We ran r²SCAN on V5Se4 [I4/m] (+2.25% biaxial strain in the (001) plane) and found that its relative change in the (001) interplanar spacing is -1.432 %.
We ran GGA-PBEsol on Fe₂WCSn [P4/mmm] (biaxial ε_∥ = +2%, (001) plane) and found that its relative change in the (001) interplanar spacing is -0.712 %.
When Ta₃NbMo₂ [I4/mmm] (biaxial ε_∥ = +0.5%, (001) plane) is calculated with r²SCAN, the relative change in the (001) interplanar spacing is -0.493 %.
We ran r²SCAN on Ba2In5Al3 [P-4m2] (-0.75% biaxial strain in the (001) plane) and found that its relative change in the (001) interplanar spacing is 0.484 %.